{"compound": "Ta-W-Mo compound TaWMo4", "space_group": "#65", "system": "(100)-oriented surface, 8.9 Å thick", "method": "GGA-PBEsol", "WF [eV]": 4.7}
{"compound": "Fe-Sn compound Fe5Sn", "space_group": "#164", "system": "(10-10)-oriented surface, 14.2 Å thick", "method": "HISS", "computed band gap Eg [eV]": 0.0}
{"compound": "In3Se4", "system": "Pb substituting for In (6-fold site) in a sheet, 1 in 12", "method": "SCAN+rVV10", "density of states within about 0.4 eV of the Fermi energy [states/eV per atom]": 0.182}
{"compound": "AgInZrTe3 (silver indium zirconium telluride)", "space_group": "#11", "system": "(010)-oriented surface, 4.1 Å thick", "method": "mBEEF", "EA [eV]": 4.4}
{"compound": "MgC2 (magnesium carbide)", "space_group": "#136", "system": "In on the Mg site (In_Mg), substituted fraction x = 1/16", "method": "LDA", "remark": "doubtful: it includes the strain energy of another functional's geometry", "substitution energy [eV]": 2.6}
{"compound": "Rh-Co-Al compound Rh2CoAl4", "space_group": "#123", "system": "Ir on the Rh site (Ir_Rh) (site 1 of 2), substituted fraction x = 1/8", "method": "LDA", "density of states within about 0.4 eV of the Fermi energy [states/eV per atom]": 0.444}
{"compound": "SnGe2 (tin germanide)", "space_group": "#141", "method": "r²SCAN", "lattice parameter a [Å]": 4.226, "lattice parameter c [Å]": 18.01, "ρ [g/cm3]": 5.450, "avg. NN distance rNN [Å]": 2.554, "smallest separation between two non-hydrogen atoms [Å]": 2.514}
{"compound": "SnPt2O6 (tin platinum oxide)", "system": "neutral vacancy on the O sublattice (V_O) (next to 1 Pt and 2 Sn) in a sheet, 27-atom supercell, elemental reference states", "method": "r²SCAN", "formation energy E_f [eV]": 3.5}
{"compound": "Ca2MgPd3Sb4", "space_group": "P-4m2", "system": "neutral Sb vacancy (site 1 of 3), 30-atom cell", "method": "r²SCAN", "density of states within about 0.4 eV of the Fermi energy [states/eV per atom]": 0.360}
{"compound": "Li14MnCuO9 (lithium manganese copper oxide)", "space_group": "#143", "method": "GGA-PBEsol", "net magnetic moment μ [Bohr magnetons per atom]": 0.2}
{"compound": "MoPd4", "space_group": "I4/m", "system": "neutral Pd-on-Mo antisite, 30-atom cell", "method": "GGA-PBEsol", "density of states within about 0.4 eV of the Fermi energy [states/eV per atom]": 0.860}
{"compound": "Ag-Pt-Cu compound Ag2Pt3Cu3", "space_group": "#166", "method": "PET-OMat-S (machine-learned potential)", "Hill-averaged shear modulus GH [GPa]": 53.29, "E_Hill [GPa]": 143.8, "second-order elastic constant C11 [GPa]": 247.0, "second-order elastic constant C12 [GPa]": 120.4, "second-order elastic constant C13 [GPa]": 110.1, "second-order elastic constant C33 [GPa]": 251.6}